DFT results

bond-breaking step CH3CH2OH* → CH3CH2O* + H* on oxygen-precovered ruthenium (0001), 9.8 O nm⁻², 1.02 nm² cell by r2SCAN+rVV10//rev-vdW-DF2 (remark: the same calculation in rev-vdW-DF2 missed its lab check on clean surfaces' barriers) => forward barrier Ea,fwd, referenced to the adsorbed reactant 1.34 eV, activation energy of the reverse reaction from the separately adsorbed products 0.98 eV, change in transition-state energy from the clean surface, with both energies relative to the gas 0.16 eV
Ni(iPr-amd)2* → Ni(CH3CH(CH3)NC(CH3)NC(CH3)CH3)(iPr-amd)* + H* on Al/Ni-terminated NiAl(110) at a CH3 precoverage of 2.4 nm⁻², 1.64 nm² cell, iPr-amd: N,N'-diisopropylacetamidinate by rev-vdW-DF2 (remark: this method missed its lab check on clean surfaces' barriers; the barrier may be far too high, as the path may not begin at the reactant's lowest pose; the surface itself rearranges) => forward barrier Ea,fwd, referenced to the adsorbed reactant 1.32 eV
reaction RuCp2* → Ru(Cp)* + (Cp)* on Al-terminated RuAl(100) precovered with 3.1 CH3CH(CH2)CH3 per nm², 1.61 nm² cell by rev-vdW-DF2 (remark: this method missed its lab check on clean surfaces' barriers; DFT didn't follow the whole path) => forward barrier Ea,fwd, referenced to the adsorbed reactant 2.83 eV, ETS − E(gas-phase reactant) 2.20 eV
dissociation step Mo(NH3)(PF3)(ad) → Mo(NH3)(ad) + PF3(ad) on β-Mo2N(001) with mixed Mo/N termination by r2SCAN+rVV10//rev-vdW-DF2 (remark: the same calculation in rev-vdW-DF2 missed its lab check; only an estimate, as no saddle converged) => forward barrier Ea,fwd, referenced to the adsorbed reactant 0.02 eV
surface reaction SiH(CH3)3* → Si(CH3)3* + H* over Ir(111) at a Me-amd coverage of 2.5 per nm², 1.61 nm² cell, Me-amd: N,N'-dimethylacetamidinate by RPBE//rev-vdW-DF2 (remark: the path may rise further; only an estimate, as no saddle converged; the reactant is unbound in this method, so this means little) => forward barrier Ea,fwd, referenced to the adsorbed reactant 0.02 eV
reaction ScBr* → Sc* + Br* on Sc/Si-terminated ScSi(010) (axes c < a < b) by rev-vdW-DF2 (remark: this method missed its lab check) => forward barrier Ea,fwd, referenced to the adsorbed reactant 0.59 eV
reaction Rh(C2H4)2(acac)* → Rh(C2H4)2* + acac* on Rh(111) precovered with 7.6 CO per nm², 1.57 nm² cell, acac: acetylacetonate by optB88-vdW//rev-vdW-DF2 (remark: the same calculation in rev-vdW-DF2 missed its lab check on clean surfaces' barriers; the barrier may be far too high, as the path may not begin at the reactant's lowest pose; DFT didn't follow the whole path) => forward barrier Ea,fwd, referenced to the adsorbed reactant 1.08 eV, ETS − E(gas-phase reactant) -0.78 eV, change in transition-state energy from the clean surface, with both energies relative to the gas 1.25 eV
reaction [CH3][N]1[SiH]2[N]([CH3])[C]12[CH3]* → cyclo[C(CH3)(NCH3)N(CH3)SiH]* on Ni/Si-terminated NiSi(010) (axes b < a < c) by optB88-vdW//rev-vdW-DF2 (remark: the same calculation in rev-vdW-DF2 missed its lab check; a pose with a barely broken bond is lower; it probably has a faster way to split; further bonds break past the saddle; the top lies below the separated reactants or products) => forward barrier Ea,fwd, referenced to the adsorbed reactant 0.35 eV
reaction Pt(CH2CHCH2)2* → Pt(CH2CHCH2)(CH2CHCH)* + H* on Si-terminated PtSi(011) (axes b < a < c) precovered with 2.5 H per nm², 1.58 nm² cell by r2SCAN+rVV10//rev-vdW-DF2 (remark: the same calculation in rev-vdW-DF2 missed its lab check on clean surfaces' barriers; the barrier may be too low, as DFT didn't follow the whole path) => forward barrier Ea,fwd, referenced to the adsorbed reactant 0.94 eV, ETS − E(gas-phase reactant) -3.38 eV, change in transition-state energy from the clean surface, with both energies relative to the gas 0.07 eV
reaction Si2Cl6* → 2 SiCl3* on Co/Si-terminated CoSi(100) precovered with 13.7 Si per nm², 1.17 nm² cell by optB88-vdW//rev-vdW-DF2 (remark: the same calculation in rev-vdW-DF2 missed its lab check on clean surfaces' barriers; the barrier may be too low, as DFT didn't follow the whole path; DFT didn't follow the whole path) => forward barrier Ea,fwd, referenced to the adsorbed reactant 0.52 eV, ETS − E(gas-phase reactant) -0.26 eV
reaction CH3* → CH2* + H* on Si-terminated NbSi2(10-12) precovered with 7.8 CH3 per nm², 1.53 nm² cell by optB88-vdW//rev-vdW-DF2 (remark: the same calculation in rev-vdW-DF2 missed its lab check on clean surfaces' barriers; the surface itself rearranges; the layer rearranges into a higher form than its reference, and a lower one may exist; may include a further rebuilding of the surface) => forward barrier Ea,fwd, referenced to the adsorbed reactant 0.68 eV, change in transition-state energy from the clean surface, with both energies relative to the gas 0.56 eV
the reaction chd* → cyclo[CH2CHCHCHCHCH]* + H* on Mo/Si-terminated tetragonal MoSi2(110), chd: 1,3-cyclohexadiene by optB88-vdW//rev-vdW-DF2 (remark: the same calculation in rev-vdW-DF2 missed its lab check; the barrier may be too low, as DFT didn't follow the whole path) => forward barrier Ea,fwd, referenced to the adsorbed reactant 0.97 eV, ETS − E(gas-phase reactant) -0.86 eV
dissociation of adsorbed N2H4 into adsorbed NH2NH and H on N(CH3)2-precovered Mo(110) (2.7 N(CH3)2 per nm²), 1.12 nm² cell by RPBE//rev-vdW-DF2 => forward barrier Ea,fwd, referenced to the adsorbed reactant 0.55 eV, activation energy of the reverse reaction from the separately adsorbed products 1.88 eV, change in transition-state energy from the clean surface, with both energies relative to the gas 0.31 eV
reaction Zr(N(CH3)2)3(Cp)* → Zr(CH3NCH2)(N(CH3)2)2(Cp)* + H* on Al-terminated D023-ZrAl3(110) by rev-vdW-DF2 (remark: this method missed its lab check) => forward barrier Ea,fwd, referenced to the adsorbed reactant 0.68 eV, ETS − E(gas-phase reactant) -0.96 eV
reaction HfCp2Cl2* → Hf(cyclo[CCHCHCHCH])CpCl2* + H* on Si-terminated HfSi(210) (axes b < c < a) by optB88-vdW//rev-vdW-DF2 (remark: the same calculation in rev-vdW-DF2 missed its lab check) => forward barrier Ea,fwd, referenced to the adsorbed reactant 0.83 eV, ETS − E(gas-phase reactant) -1.24 eV
surface reaction Al(CH3CH(CH2)CH3)Cl(ads) → Al(CH3CH(CH2)CH3)(ads) + Cl(ads) on Ni2Al3(10-11) with Al termination by RPBE//rev-vdW-DF2 (remark: the top lies below the separated reactants or products) => forward barrier Ea,fwd, referenced to the adsorbed reactant -0.04 eV
the reaction CHCN* → CH* + CN* on Hf/N-terminated HfN(100) by optB88-vdW//rev-vdW-DF2 (remark: the same calculation in rev-vdW-DF2 missed its lab check; the barrier may be too low, as DFT didn't follow the whole path) => forward barrier Ea,fwd, referenced to the adsorbed reactant 2.46 eV
cleavage of CH3C(CH)CH* into CH3C(C)CH* and H* on the Al/Cu-terminated (101) surface of θ-phase CuAl2 by RPBE//rev-vdW-DF2 (remark: the surface itself rearranges) => forward barrier Ea,fwd, referenced to the adsorbed reactant 1.49 eV
reaction Al(CH3CH(CH2)CH3)2(Cp)* → Al(CH3CH(CH2)CH3)(Cp)* + CH3CH(CH2)CH3* on Al/Cu-terminated η2-CuAl(001) (axes b < c < a) by optB88-vdW//rev-vdW-DF2 (remark: the same calculation in rev-vdW-DF2 missed its lab check; an adsorbate's ring lies on the surface, and has nearly left its metal) => forward barrier Ea,fwd, referenced to the adsorbed reactant 0.19 eV
TiCl3* dissociation to TiCl2* + Cl* on the Ti5Si3(0001) surface exposing both Si and Ti by rev-vdW-DF2 (remark: this method missed its lab check; the program warned about an electronic state) => forward barrier Ea,fwd, referenced to the adsorbed reactant 0.37 eV
process *cyclo-C5H5 → *CHCHCHCHCH on the Cu(111) facet by r2SCAN+rVV10//rev-vdW-DF2 (remark: the same calculation in rev-vdW-DF2 missed its lab check) => forward barrier Ea,fwd, referenced to the adsorbed reactant 1.86 eV
loss of Cl from SiH3Cl* giving SiH3* + Cl* on Si-terminated MnP-type RhSi(011), axes b < a < c, pre-dosed with 12.6 Si per nm², 1.58 nm² cell by RPBE//rev-vdW-DF2 (remark: the search may have missed a lower arrangement of the layer; the reactant is unbound in this method, so this means little) => forward barrier Ea,fwd, referenced to the adsorbed reactant 0.71 eV
reaction Ru(CO)4* → Ru(CO)3* + CO* on Ru/Si-terminated CsCl-type RuSi(110) precovered with 16.5 Ru per nm², 0.97 nm² cell by optB88-vdW//rev-vdW-DF2 (remark: the same calculation in rev-vdW-DF2 missed its lab check on clean surfaces' barriers; the program warned about an electronic state; an adsorbed state may be short-lived; it may split as it lands; the top lies below the separated reactants or products) => forward barrier Ea,fwd, referenced to the adsorbed reactant -0.03 eV
reaction TiCpCl3* → TiCpCl2* + Cl* on Al-terminated γ-TiAl(110) precovered with 17.5 Al per nm², 1.37 nm² cell by RPBE//rev-vdW-DF2 (remark: an adsorbed state may be short-lived) => forward barrier Ea,fwd, referenced to the adsorbed reactant 0.12 eV
dissociation of adsorbed SiCl2OCH(CH3)2 into adsorbed CH3CH(CH3)O and SiCl2 on Si/Ti-terminated C54-TiSi2(131) (axis setting a < b < c) by RPBE//rev-vdW-DF2 (remark: the saddle has no imaginary mode on a rigid slab; the barrier may be too low, as DFT didn't follow the whole path) => forward barrier Ea,fwd, referenced to the adsorbed reactant 0.48 eV
decomposition of surface-bound W(cyclo-CCHCHCHCHCH)(C6H6) to adsorbed W(C6H6) and adsorbed cyclo-CCHCHCHCHCH on tungsten (110) by optB88-vdW//rev-vdW-DF2 (remark: the same calculation in rev-vdW-DF2 missed its lab check; an adsorbate's ring lies on the surface, and has nearly left its metal) => forward barrier Ea,fwd, referenced to the adsorbed reactant 0.84 eV
reaction Co(iPr-dad)2* → Co(CH3CH(CH3)NCHCNCH(CH3)CH3)(iPr-dad)* + H* on Co/Si-terminated CoSi2(110), iPr-dad: 1,4-diisopropyl-1,4-diazabutadiene by r2SCAN+rVV10//rev-vdW-DF2 (remark: the same calculation in rev-vdW-DF2 missed its lab check) => forward barrier Ea,fwd, referenced to the adsorbed reactant 0.88 eV, ETS − E(gas-phase reactant) -0.86 eV
the reaction SiHCl3* → SiHCl2* + Cl* on Si-terminated Mo3Si(110) precovered with 3.7 N(CH3)2 per nm², 1.35 nm² cell by r2SCAN+rVV10//rev-vdW-DF2 (remark: the same calculation in rev-vdW-DF2 missed its lab check on clean surfaces' barriers; the barrier may be too high, as the path starts above the reactants' lowest state; the search may have missed a lower arrangement of the layer; a lower path may have been missed; DFT didn't follow the whole path) => forward barrier Ea,fwd, referenced to the adsorbed reactant 1.10 eV, ETS − E(gas-phase reactant) 0.72 eV
reaction Zr(CH3)2Cp2* → Zr(CH2)(CH3)Cp2* + H* on Si-terminated ZrSi2(021) (axes c < a < b) by RPBE//rev-vdW-DF2 => forward barrier Ea,fwd, referenced to the adsorbed reactant 0.89 eV, ETS − E(gas-phase reactant) 0.97 eV
elementary step CHCHCCHCHCHC* + * → CCHCHCHC* + C2H2* on Pt(111) by rev-vdW-DF2 (remark: this method missed its lab check) => forward barrier Ea,fwd, referenced to the adsorbed reactant 1.36 eV